Computed values

With r²SCAN, we obtain for Ti₇NbC₄ (R3m, #160) a cell volume per atom of 13.5 Å3/atom. With r2SCAN+D3(BJ), we obtain for La₂GaAl (R3m, #160) a cell volume per atom of 25.6 Å3/atom.